Within r2SCAN, P63mc AlN containing 1.3×10²¹ cm⁻³ of Sb_N substitutional defects (2.78% of N sites) (periodically repeated neutral impurity with 3m point symmetry, at the pure host's r2SCAN lattice constants) (remark: not checked against measurements) is found to have an average distance from Sb to its nearest neighbors of 2.352 Å, a shortest Sb nearest-neighbor distance of 2.335 Å, a longest bond distance from Sb to its first coordination shell of 2.404 Å, an off-centre displacement of antimony of 0.17 Å and a mean nearest-neighbour distance at the substitution site in the pristine host of 1.891 Å.
Within r2SCAN, InGaZnO4:Sb (R3m) at a doping concentration of 4.9×10²⁰ cm⁻³ (4% of In replaced) (crystal with Ga and Zn in separate layers, periodic neutral dopants, undoped r2SCAN lattice, site symmetry 3m) (remark: not checked against measurements) is found to have an average distance from Sb to its nearest neighbors of 2.249 Å, a shortest Sb nearest-neighbor distance of 2.207 Å, a longest bond distance from Sb to its first coordination shell of 2.291 Å, an off-centre displacement of antimony of 0.12 Å and a mean nearest-neighbour distance at the substitution site in the pristine host of 2.188 Å.